zirconium boride (ZrB2) in No. 191, Cd interstitial / RPBE on r2SCAN geometries (remark: not checked against measurements; may not be converged with the cell's size; it pushes an atom of B off its site) / E_sol(Cd) vs. bulk Cd: 10.74 eV
Ti2N in P42/mnm, Bi on N's site, rich limits set by the pure elements or spontaneous vacancies, ignoring other compounds / PBEsol on r2SCAN geometries (remark: not checked against measurements) / defect formation energy of dissolved Bi, Ti-rich chemical potentials, bulk Bi reference: 6.61 eV / defect formation energy of dissolved Bi, N-rich chemical potentials, bulk Bi reference: 11.03 eV
Ti2AlC in No. 194, Li at the Ti position / PBEsol on r2SCAN geometries (remark: not checked against measurements; a structure wasn't relaxed in its final electronic state) / solution energy of Li relative to bulk Li and bulk Ti: 3.10 eV
TiTaN2 in No. 141, Si interstitial, alloy with an ordered atomic arrangement / PBEsol on r2SCAN geometries (remark: not checked against measurements; it pushes an atom of N off its site) / E_sol(Si) vs. bulk Si: 8.49 eV